Calculated properties

r2SCAN gives Li2Ca3Al (P-3m1, no. 164) a mean Li Bader volume of 4.8 Å³, a mean Ca Bader volume of 19.8 Å³ and a mean Al Bader volume of 74.0 Å³.

r2SCAN+rVV10 gives Tl2BaCeSe4 (P2/m) a mean Tl Bader volume of 32.7 Å³, a mean Ba Bader volume of 27.2 Å³, a mean Ce Bader volume of 20.4 Å³ and a mean Se Bader volume of 36.1 Å³.

r2SCAN predicts that Mg4NbPt5 (P4/mmm, no. 123) has a mean Mg Bader volume of 5.1 Å³, a mean Nb Bader volume of 13.1 Å³ and a mean Pt Bader volume of 24.5 Å³.

r2SCAN predicts that NbSiO4 (I41/amd) has a mean Nb Bader volume of 10.0 Å³, a mean Si Bader volume of 2.8 Å³ and a mean O Bader volume of 12.8 Å³.

r2SCAN predicts that TlHgZrF7 (Cmcm, no. 63) has a mean Tl Bader volume of 31.9 Å³, a mean Hg Bader volume of 17.4 Å³, a mean Zr Bader volume of 9.5 Å³ and a mean F Bader volume of 15.2 Å³.

r2SCAN+rVV10 gives C20H10F10 (P-1, no. 2) a mean C Bader volume of 9.6 Å³, a mean H Bader volume of 6.4 Å³ and a mean F Bader volume of 14.6 Å³.

r2SCAN+rVV10 predicts that Tl2GeAs2S6 (P-3, no. 147) has a mean Tl Bader volume of 28.8 Å³, a mean Ge Bader volume of 11.3 Å³, a mean As Bader volume of 18.3 Å³ and a mean S Bader volume of 26.0 Å³.

r2SCAN gives Ca2Pd5In (I4/mmm, no. 139) a mean Ca Bader volume of 11.6 Å³, a mean Pd Bader volume of 20.1 Å³ and a mean In Bader volume of 18.7 Å³.

r2SCAN predicts that MnPtCu4 (C2/m) has a mean Mn Bader volume of 10.8 Å³, a mean Pt Bader volume of 18.5 Å³ and a mean Cu Bader volume of 11.8 Å³.

r2SCAN predicts that Mg2(PO4)(OH) (Pnma) has a mean Mg Bader volume of 4.8 Å³, a mean H Bader volume of 2.7 Å³, a mean P Bader volume of 2.7 Å³ and a mean O Bader volume of 15.7 Å³.

r2SCAN predicts that Sr2NiIr3Sn4 (P-4m2, no. 115) has a mean Sr Bader volume of 18.6 Å³, a mean Ni Bader volume of 17.2 Å³, a mean Ir Bader volume of 27.4 Å³ and a mean Sn Bader volume of 21.1 Å³.

r2SCAN+rVV10 gives Ba2SeS6 (P-1) a mean Ba Bader volume of 26.7 Å³, a mean Se Bader volume of 35.4 Å³ and a mean S Bader volume of 26.4 Å³.

r2SCAN+rVV10 predicts that Rb4HgBr6 (R-3c, no. 167) has a mean Rb Bader volume of 28.4 Å³, a mean Hg Bader volume of 21.1 Å³ and a mean Br Bader volume of 40.8 Å³.

r2SCAN+rVV10 predicts that YH2Br (P-3m1, no. 164) has a mean Y Bader volume of 13.7 Å³, a mean H Bader volume of 8.0 Å³ and a mean Br Bader volume of 32.8 Å³.

r2SCAN gives V3Cr2Au (P4/mmm, no. 123) a mean V Bader volume of 11.5 Å³, a mean Cr Bader volume of 14.0 Å³ and a mean Au Bader volume of 21.0 Å³.

r2SCAN+rVV10 predicts that C12H20F2GeN2O2 (C2/c, no. 15) has a mean N Bader volume of 11.5 Å³, a mean H Bader volume of 6.3 Å³, a mean Ge Bader volume of 7.7 Å³, a mean C Bader volume of 7.9 Å³, a mean O Bader volume of 16.2 Å³ and a mean F Bader volume of 16.5 Å³.

r2SCAN+rVV10 gives CsSnBrF2 (Cm, no. 8) a mean Cs Bader volume of 35.4 Å³, a mean Sn Bader volume of 24.5 Å³, a mean Br Bader volume of 40.1 Å³ and a mean F Bader volume of 16.5 Å³.

r2SCAN predicts that ScMgRh2Ga2 (P-3m1, no. 164) has a mean Sc Bader volume of 11.2 Å³, a mean Mg Bader volume of 5.2 Å³, a mean Rh Bader volume of 22.8 Å³ and a mean Ga Bader volume of 16.2 Å³.

r2SCAN predicts that Ir2HfAl (I4/mmm, no. 139) has a mean Ir Bader volume of 22.5 Å³, a mean Hf Bader volume of 11.3 Å³ and a mean Al Bader volume of 5.9 Å³.

r2SCAN+rVV10 gives Sn2BiSb2 (R-3m, no. 166) a mean Sn Bader volume of 27.4 Å³, a mean Bi Bader volume of 30.2 Å³ and a mean Sb Bader volume of 31.7 Å³.

r2SCAN+U+rVV10 predicts that KCoIrCl6 (C2, no. 5) has a mean K Bader volume of 21.7 Å³, a mean Co Bader volume of 10.6 Å³, a mean Ir Bader volume of 14.8 Å³ and a mean Cl Bader volume of 28.8 Å³.

r2SCAN predicts that Y2RhPtGa4 (Amm2, no. 38) has a mean Y Bader volume of 15.1 Å³, a mean Rh Bader volume of 21.9 Å³, a mean Pt Bader volume of 24.5 Å³ and a mean Ga Bader volume of 17.3 Å³.

r2SCAN predicts that BaIr2Si2 (Fddd) has a mean Ba Bader volume of 24.7 Å³, a mean Ir Bader volume of 25.8 Å³ and a mean Si Bader volume of 13.0 Å³.

r2SCAN+rVV10 gives SrLaAgTe2Se (Cmcm, no. 63) a mean Ag Bader volume of 22.2 Å³, a mean Sr Bader volume of 20.7 Å³, a mean La Bader volume of 22.3 Å³, a mean Te Bader volume of 42.5 Å³ and a mean Se Bader volume of 32.1 Å³.

r2SCAN predicts that Y2Cu4AlGe3 (P-4m2, no. 115) has a mean Y Bader volume of 15.5 Å³, a mean Cu Bader volume of 16.3 Å³, a mean Al Bader volume of 9.7 Å³ and a mean Ge Bader volume of 20.0 Å³.

r2SCAN+rVV10 predicts that K5CoO2Te (P4/mmm, no. 123) has a mean K Bader volume of 23.1 Å³, a mean Co Bader volume of 34.0 Å³, a mean O Bader volume of 17.7 Å³ and a mean Te Bader volume of 62.7 Å³.

r2SCAN+U gives Sr3NiRu2O9 (P-3m1, no. 164) a mean Sr Bader volume of 15.7 Å³, a mean Ni Bader volume of 8.0 Å³, a mean Ru Bader volume of 9.4 Å³ and a mean O Bader volume of 12.0 Å³.

r2SCAN gives Co3Ni2Pd2 (C2/m, no. 12) a mean Co Bader volume of 10.8 Å³, a mean Ni Bader volume of 11.1 Å³ and a mean Pd Bader volume of 15.4 Å³.

r2SCAN predicts that SmCuO2 (R-3m, no. 166) has a mean Sm Bader volume of 16.0 Å³, a mean Cu Bader volume of 20.5 Å³ and a mean O Bader volume of 14.7 Å³.

r2SCAN predicts that TaMo2 (I4/mmm, no. 139) has a mean Ta Bader volume of 15.4 Å³ and a mean Mo Bader volume of 16.8 Å³.

r2SCAN predicts that YSc3Se2 (C2/m, no. 12) has a mean Y Bader volume of 16.9 Å³, a mean Sc Bader volume of 19.8 Å³ and a mean Se Bader volume of 30.0 Å³.

r2SCAN predicts that Ni8Ge2B3 (Pmmn, no. 59) has a mean Ni Bader volume of 10.1 Å³, a mean Ge Bader volume of 13.3 Å³ and a mean B Bader volume of 6.8 Å³.